First-principles data

## InGaZnO4 in the amorphous state, O atom (neighbours Ga at 1.86 Å (which has 4 O), Zn at 1.99 Å (4 O), Zn at 2.03 Å (4 O), In at 2.34 Å (6 O); 2.31 Å from the defect) at interstitial H (charge 0; as H on metal; nearest metals Zn at 1.7 Å, In at 1.9 Å, Ga at 2.8 Å, Zn at 2.8 Å and In at 2.9 Å)
DFT-r2SCAN results
remark: a learned potential made the glass; the structure isn't a minimum in HSE06; this form is never the stable one in HSE06
s contribution to the local spin moment in the PAW sphere: 0.004 electrons
n_p↑ − n_p↓ within the atomic PAW sphere: 0.122 electrons

## bare W(110), reaction [C4H7O]* + Mo(PhEt)2 → [C4H7O]Mo(PhEt)* + PhEt (Mo(PhEt)2 = bis(ethylbenzene)molybdenum) at a full inhibitor layer of butanal (bound by butanal → C4H7O* + ½ H2; 4.0 per nm²), less one molecule per cell,, 1.48 nm² cell
r2SCAN+rVV10 results
remark: not checked against measurements; from a constrained structure, not a true saddle; the true top may be higher
transition-state energy relative to the separated reactants: 0.43 eV
transition-state energy relative to the adsorbed state: 1.55 eV

## neutral F atom interacting with a neutral Ba atom in vacuum, lowest-energy state found, zero impact parameter, as a function of c.m. collision energy
scalar-relativistic r2SCAN results
remark: not checked against measurements
minimum approach distance at an energy of 1 eV: 1.510 angstrom
minimum approach distance at an energy of 3 eV: 1.459 angstrom
minimum approach distance at an energy of 10 eV: 1.336 angstrom
minimum approach distance at an energy of 30 eV: 1.161 angstrom
minimum approach distance at an energy of 100 eV: 0.940 angstrom
minimum approach distance at an energy of 300 eV: 0.727 angstrom

## aqueous Si–N cleavage of the Si(NH2)2F-NHSiH3 cluster model of SiN_x with water as the reactant and H3PO4 as the promoter, explicit solvation by 3 further H2O, 1 mol dm⁻³ etchant, by an associative mechanism
LC-ωPBE-D3(BJ)/SMD//B3LYP-D4 results
remark: this method missed its lab check
ΔG(separated reactants → reactant complex) at 25 °C: 10.6 kJ/mol
ΔG of TS1 for Si-O bond formation at 25 °C with respect to the separate reactants: 22.8 kJ/mol
G_rel of the 1st intermediate (adduct, T = 25 °C, referenced to separated reactants): -23.7 kJ/mol
ΔG(TS2, 2 H transfers) vs. separated reactants at 25 °C: -16.1 kJ/mol
ΔG of the second intermediate vs. separated reactants (adduct, 25 °C): -66.5 kJ/mol
Gibbs energy ΔG of transition state 3 (silicon–oxygen bond formation) at 25 °C with respect to the reactants at infinite separation: -43.0 kJ/mol